Formula & Space group & Case & Functional & Remark & Surface energy [J/m²] & experiment \\
\hline
WGe (001) surface & P2₁3 & film thickness 5.0 Å & r2SCAN & - & 1.6 & - \\
TiO₂-II (001) surface & - & film thickness 7.4 Å & PBE & - & 1.1 & TiO2 (rutile, P42/mnm): mean surface energy = 2.2 J/m² (calorimetry) \\
C54 TiSi2 & Fddd & (001) surface, 4.3 Å film & PBE & - & 1.8 & - \\
SnPb₄Se₃Te₂ (11-20) surface & R3m & film thickness 6.7 Å & r2SCAN+rVV10 & doubtful: it includes the strain energy of another functional's geometry & 0.5 & - \\
HfO2 & P42/nmc & (100) surface, 7.1 Å film & revPBE & doubtful: it includes the strain energy of another functional's geometry & 0.8 & - \\
Ti₅CN₄ (010) surface & Immm & film thickness 6.4 Å & SevenNet-0 (machine-learned potential) & - & 1.5 & - \\
Pt₂CoFe (110) surface & Pmmm & film thickness 6.5 Å & EAM (force field) & - & 2.5 & - \\
α-quartz GeO₂ (0001) surface & P3₁21 & film thickness 5.7 Å & rigid-ion Morse (force field) & - & 2.3 & - \\
rock-salt NbC (001) surface & - & film thickness 4.4 Å & PBEsol & - & 1.8 & NbC (Fm-3m): mean surface energy = 2.35 J/m² \\
ordered Hf₀.₅Zr₀.₅ (11-20) surface & P-6m2 & film thickness 11.1 Å & PET-MAD-S 1.6 (machine-learned potential) & - & 2.0 & - \\
GaIn₂PAs₂ (11-20) surface & P3m1 & film thickness 4.2 Å & PBE & - & 0.4 & - \\
hexagonal La2O3 & P-3m1 & (0001) surface, 12.4 Å film & PBE+D4 & doubtful: it includes the strain energy of another functional's geometry & 0.9 & - \\
SnInAg₂ (010) surface & P2₁/m & film thickness 4.9 Å & PET-OMat-S (machine-learned potential) & - & 0.4 & - \\
hexagonal VB₂ (11-20) surface & - & film thickness 4.5 Å & MS2 & doubtful: it includes the strain energy of another functional's geometry & 3.5 & - \\
B1 SnC (001) surface & - & film thickness 7.1 Å & PBE & doubtful: it includes the strain energy of another functional's geometry & 0.6 & - \\
ordered Hf₀.₅Zr₀.₅O₂ (110) surface & I4₁/a & film thickness 7.1 Å & PBEsol & - & 1.1 & - \\
MnLaAs (100) surface & P4/nmm & film thickness 8.0 Å & r2SCAN+rVV10 & doubtful: it includes the strain energy of another functional's geometry & 1.1 & - \\
Ba3P4 & Fdd2 & (010) surface, 13.8 Å film & PBE+D4 & doubtful: it includes the strain energy of another functional's geometry & 0.6 & - \\
AlSrSi (11-20) surface & P-6m2 & film thickness 4.2 Å & r2SCAN & - & 1.0 & - \\
ordered GeSe₀.₅Te₀.₅ (010) surface & Cm & film thickness 10.1 Å & r2SCAN & - & 0.3 & - \\
ordered Ba₀.₅Sr₀.₅Mg (010) surface & Cm & film thickness 4.1 Å & PET-MAD-S 1.6 (machine-learned potential) & - & 0.5 & - \\
α-SrSi₂ (001) surface & - & film thickness 9.7 Å & PET-OMAD-S (machine-learned potential) & - & 0.8 & - \\
chalcopyrite-type CuPN₂ (110) surface & - & film thickness 9.3 Å & PET-OMAD-S (machine-learned potential) & - & 1.6 & - \\
Ti₂Ni (111) surface & Fm-3m & film thickness 10.0 Å & PBEsol & - & 1.6 & - \\
ordered Ta₀.₅Nb₀.₅ (100) surface & P2₁/m & film thickness 5.6 Å & PET-OMAD-S (machine-learned potential) & - & 2.7 & - \\
SnZnO₃ (100) surface & C2/m & film thickness 12.6 Å & MACE-MPA-0 (machine-learned potential) & - & 0.7 & - \\
TiW3 & C2/m & (100) surface, 13.4 Å film & EAM (force field) & - & 2.2 & - \\
ε-TaN (10-10) surface & P-62m & film thickness 12.1 Å & PBE & - & 2.7 & - \\
LiC6 & P6/mmm & (10-10) surface, 7.5 Å film & PBE+D3 & doubtful: it includes the strain energy of another functional's geometry & 4.0 & - \\
FeB-type TiSi & Pnma & (100) surface, 16.3 Å film & PBEsol & doubtful: it includes the strain energy of another functional's geometry & 2.6 & - \\
L11 PtPd & R-3m & (11-20) surface, 8.4 Å film & PET-OMat-S (machine-learned potential) & - & 1.8 & - \\
TiAu2 & I4/mmm & (001) surface, 12.7 Å film & MACE-MPA-0 (machine-learned potential) & - & 1.2 & - \\